## Mn3Ba2Sb2O2 [I4/mmm], dilute-limit Mo incorporation
r²SCAN results
remark: it replaces Mn; with a chemical potential of -0.07 eV for the replaced atom
heat of solution ΔH_sol from the pure element: 1.27 eV

## BeZnSe2(010) [Pmc21], outermost layer Se, subsurface Be, from the bulk band edges
r²SCAN results
IP: 6.02 eV

## GaIr2Sr2Ge [P4mm]
r²SCAN results
density of states at the Fermi energy including spin-orbit interaction: 0.49 per eV per atom

## SrCd2Sb2 [P-3m1], (10-12) surface, ending in Sb over Cd
r²SCAN+rVV10 results
isotropic surface stress f (tensile positive): 0.1 N/m

## ScYC [P21/m]
r²SCAN+rVV10 results
M_tot (monolayer): 0.11 μB per formula unit
monolayer thickness t (top to bottom atomic plane): 2.80 Å
bulk layer spacing d: 5.88 Å
shortest interlayer contact distance d_min: 3.79 Å

## Al20V2U(100) [Fd-3m], outermost layer U (out of UAl4), subsurface 4 Al
r²SCAN results
work function φ: 3.68 eV

## VTiLa2O6(10-1) [P21/c], outermost layer O, subsurface O and O
r²SCAN+U results
isotropic surface stress f (tensile positive): 1.3 N/m

## BS2 [P21/c], (100) surface, ending in S over 2 S, from the bulk band edges
r²SCAN+rVV10 results
IP: 6.04 eV

## MgCN2 [R-3m], N vacancy
r²SCAN with HSE06 band edges results
remark: further charges may be stable
photoluminescence linewidth at 300 K for recombination of a valence-band hole with the defect in charge state 0: 0.90 eV

## HfO2, Be migration by the interstitial mechanism, monoclinic, charge +2
RPA+ on HSE06's orbitals results
remark: this method missed its lab check
migration energy Em parallel to [0 0 1]: 0.64 eV

## Ca4Ru6O19 [I23], neutral Ca vacancy, Ca-rich
r²SCAN results
formation energy: 8.82 eV

## 3R beta-CuSCN [R3m], neutral S vacancy, S-rich
r²SCAN results
unrelaxed formation energy E_f: 2.57 eV
ΔM_net: 0.0 μ_B